Calculated properties

β-Si$_{3}$N$_{4}$, Pt on the Si site (Pt$_{Si}$), charge +1, spin 1/2, about Cs symmetry, nucleus: Si with 4 N at 1.72 to 1.75 Å, 2.98 Å from the atom with the most spin, mean of 2 alike
functional: HSE
remark: the isotropic part lacks core polarization
weakest principal silicon-29 hyperfine coupling: -5.11 MHz
middle principal silicon-29 HFC value by magnitude: -5.27 MHz
largest-magnitude principal value of the ²⁹Si hyperfine tensor: -7.68 MHz

4H-SiC (P63mc), interstitial C next to interstitial H, 4H polytype, charge 0, spin 1/2, about Cs symmetry, nucleus: Si with 4 C at 1.78 to 1.90 Å, 1.78 Å from the atom with the most spin
functional: HSE
remark: the isotropic part lacks core polarization
weakest principal silicon-29 hyperfine coupling: 27.2 MHz
middle principal silicon-29 HFC value by magnitude: 30.7 MHz
largest-magnitude principal value of the ²⁹Si hyperfine tensor: 33.3 MHz